compound & space group & method & electron work function [eV] \\
\hline
Y$_{2}$MgCu$_{2}$(210) & P4/mbm & DFT-r2SCAN & 3.30 \\